compound, symmetry, theory, result
MgPt₆Sn, P4/mmm, r2SCAN meta-GGA, density of states at the Fermi level with spin-orbit coupling 0.75 per eV per atom
Mn₂CoIn, Imm2, r2SCAN meta-GGA, n(In 5p) per atom summed over filled states 2.9; DOS-weighted average of E − EF over occupied In 5p states -3.48 eV
La₂IrSi₃, P6/mmm, r2SCAN meta-GGA, bulk resistivity times mean free path along the axis where the product is largest 34.2 ×10⁻¹⁶ Ω m²
YScZn2, Fm-3m, r2SCAN meta-GGA, ε1 at 633 nm -1.6; imaginary part of the dielectric function at 633 nm 17
Na₃PO₄·3H₂O, R3, r2SCAN meta-GGA, energy above the convex hull 0.0 meV per atom; cohesive energy Ec 4.06 eV atom⁻¹; crystallographic density Dx 2.40 g cm⁻³
Ti₃Rh₁₂Sn, P4/mmm, r2SCAN meta-GGA, mean atoms-in-molecules (AIM) charge on Ti 1.57 e; mean atoms-in-molecules (AIM) charge on Rh -0.47 e; mean atoms-in-molecules (AIM) charge on Sn 0.88 e
Nb2Ni2Sn, P42/mnm, r2SCAN meta-GGA, average Bader volume per Nb atom 14.6 Å³; average Bader volume per Ni atom 13.7 Å³; average Bader volume per Sn atom 20.0 Å³
ZnNiO₂, R3̄m, r2SCAN+U, stiffness coefficient c11 322 GPa; stiffness coefficient c12 147 GPa; stiffness coefficient c13 140 GPa; stiffness coefficient c33 324 GPa; stiffness coefficient c44 80.9 GPa; stiffness coefficient c14 -8.4 GPa
Er2CuGe6, Amm2, r2SCAN meta-GGA, n(Ge 4p) per atom summed over filled states 2.7; DOS-weighted average of E − EF over occupied Ge 4p states -3.66 eV
Cs₂Hg₂UTe₄, P2/m, r2SCAN+rVV10, density of states effective mass for electrons 4.0 m_e; Nc at 300 K 2e+20 cm⁻³; energy difference from the first conduction band to the next with the same spin 0.20 eV; ΔE from CBM to opposite-spin CBM 0.54 eV; hole effective mass mp* 1.4 m_e; hole density-of-states effective mass 2.6 m_e
TiNbMo, I4mm, r2SCAN meta-GGA, free-carrier plasma frequency 5.29 eV; root mean square (RMS) electron velocity on the Fermi surface 3.69 ×10⁵ m/s; bulk resistivity × electron mean free path 7.09 ×10⁻¹⁶ Ω m²; smallest intraband plasma frequency 3.76 eV; maximum Drude plasma frequency 5.90 eV; resistivity × MFP along the best axis 5.85 ×10⁻¹⁶ Ω m²
Ti₄VRu₃, Pmmm, r2SCAN meta-GGA, stiffness coefficient c11 376 GPa; stiffness coefficient c12 107 GPa; stiffness coefficient c13 105 GPa; stiffness coefficient c22 320 GPa; stiffness coefficient c23 155 GPa; stiffness coefficient c33 335 GPa